Relaxed structures from a DFT study of the etch step (*O)2SiF2 + H2O(g) → (*O)SiF2(OH) + *OH (H2O breaking the Si-O back bond; once the site has reacted with 1 HF) on amorphous SiO2 with 4.1 F per nm²

They can include metastable forms, forms that only their symmetry keeps from distorting, and reference structures, such as a clean host or a free molecule. Many lattices were held, and may come from another functional. Learned potentials proposed many of the starting structures, and made any amorphous part.

A slab (7 F, 9 H, 55 O and 29 Si atoms), relaxed in r2SCAN+rVV10 with the first 34 atoms held:
100
Lattice="12.0481 0 0 -0.1842 12.0409 0 0 0 25" pbc="T T F"
H 6.495 8.504 6
H 1.397 2.37 6.221
H 5.891 4.253 6.189
H 11.44 11.547 6.236
O 0.269 11.59 6.618
O 0.771 2.226 6.933
O 8.161 3.645 7.092
H 10.634 4.226 7.212
Si 6.606 3.958 7.436
Si 6.571 8.685 7.449
Si 0.771 0.764 7.654
O 7.192 10.182 7.744
H 2.94 4.14 7.884
Si 9.444 3.98 8.027
O 5.941 2.668 8.148
O 7.549 7.546 8.092
O 5.076 8.57 8.086
O 2.237 0.405 8.21
O 6.488 5.182 8.481
O 9.145 0.083 8.704
O 11.695 0.874 8.784
O 9.067 5.368 8.81
O 3.884 10.753 8.875
O 9.703 2.679 8.951
Si 7.654 6.183 8.968
Si 7.948 10.878 9
Si 3.326 0.06 9.346
Si 10.2 1.178 9.301
Si 4.285 9.267 9.312
O 8.806 9.659 9.647
O 2.968 8.441 9.835
O 6.863 11.426 10.101
O 5.329 9.28 10.562
O 2.308 11.819 10.685
Si 2.942 4.268 9.353
O 2.969 5.866 9.497
Si 5.34 2.518 9.635
O 4.485 1.147 9.661
O 4.312 3.7 10.011
O 1.707 3.581 10.178
O 7.369 6.46 10.537
O 6.626 2.676 10.6
Si 2.859 7.023 10.591
O 10.244 1.035 10.905
Si 9.286 9.545 11.197
O 1.444 6.798 11.35
O 10.84 9.886 11.388
O 4.157 7.037 11.576
Si 1.275 3.247 11.722
Si 7.158 11.544 11.714
O 11.713 3.063 11.788
O 8.998 8.071 11.778
Si 7.521 2.567 11.936
O 9.043 3.134 11.902
Si 4.981 8.409 11.921
Si 7.69 7.141 11.959
O 8.43 10.619 12.045
Si 10.376 2.182 12.051
Si 2.054 0.277 12.151
O 7.669 0.994 12.202
O 2.032 1.9 12.231
O 0.364 11.786 12.311
O 6.421 7.988 12.508
O 1.692 4.527 12.658
Si 11.641 10.423 12.685
Si 1.226 6.08 12.791
O 6.005 11.093 12.765
O 4.016 9.247 12.904
O 6.729 3.317 13.119
O 8.029 6.047 13.103
O 0.608 9.227 13.079
O 2.8 11.612 13.275
O 11.741 6.127 13.358
O 10.408 1.471 13.487
O 2.036 7.053 13.828
F 4.371 2.536 13.866
O 10.665 10.871 13.898
Si 3.436 10.302 13.991
Si 5.635 3.373 14.275
Si 1.301 8.438 14.321
Si 6.149 10.991 14.396
F 5.226 4.872 14.496
Si 10.746 0.316 14.58
Si 8.328 6.128 14.675
F 7.06 9.754 14.737
Si 11.342 6.569 14.881
O 2.374 9.483 14.922
O 4.648 10.788 14.944
O 9.755 6.782 14.99
O 7.071 0.195 15.103
F 0.128 0.654 15.167
F 8.281 4.651 15.25
O 0.1 7.92 15.296
H 6.613 1.023 15.353
F 7.229 6.932 15.446
H 8.763 0.222 15.608
O 6.154 2.696 15.658
O 9.713 0.335 15.795
F 11.749 5.406 15.863
H 6.904 3.127 16.085
